Calculated properties

[rev-vdW-DF2] PdSiSe3 (P4/m): volume = 24.3 A^3/atom
[r2SCAN+rVV10] Al5 Be1 Ge2 Ir8 K2 (I4/mmm): magnetic moment per atom = 0.00 μB/atom